Compound & Case & Method & Remark & Result \\
\hline
formation of the ClO⁺/H⁻ ion pair in electron collisions with free HOCl molecules & - & B2GP-PLYP-D3(BJ)//ωB97X-D3(BJ) & not checked against measurements & reaction threshold energy from thermochemistry at 0 K 14.16 eV \\
uncovered W(110) substrate & one impact of a neutral 25 eV Ar atom, incident perpendicular to a 0 K slab, targeted 0.1 Å from the middle of the widest opening between the top atoms, undeflected path passing 1.57 Å from one top W atom and 1.73 Å from another, depths positive below and negative above the uppermost host atom & r2SCAN molecular dynamics & one trajectory, not a mean & projectile kinetic energy E$_{k}$ at time 57.6 fs 1.22 eV; projectile kinetic energy E$_{k}$ at time 76.3 fs 3.69 eV; projectile kinetic energy E$_{k}$ at time 90.8 fs 4.59 eV; projectile kinetic energy E$_{k}$ at time 117.9 fs 4.86 eV; projectile kinetic energy E$_{k}$ at time 131.3 fs 4.84 eV \\
unsupported 8-cation-layer HfO$_{2}$ (100) slab cleaved from the monoclinic P21/c phase & uncovered surfaces & r2SCAN+rVV10 & not checked against measurements & effective coordination number in cation layer 1 from the surface, averaged over both faces 5.3; effective coordination number in cation layer 2 from the surface, averaged over both faces 6.7; effective coordination number in cation layer 3 from the surface, averaged over both faces 6.8; effective coordination number in cation layer 4 from the surface, averaged over both faces 6.8 \\
amorphous InGaZnO4 (cooled at 3 K/ps) & O atom (bonded to 3 Ga; 2.73 Å from the defect) at an O vacancy (charge +2; the missing O was bonded to 1 In, 1 Ga and 1 Zn; nearest metals Ga at 2.2 Å, In at 2.3 Å, Zn at 2.3 Å, Zn at 2.7 Å and Zn at 3.2 Å) & LAK on r2SCAN geometries & such values missed their lab check; a learned potential made the glass & ¹⁷O NMR quadrupolar coupling parameter C_Q 4.85 MHz \\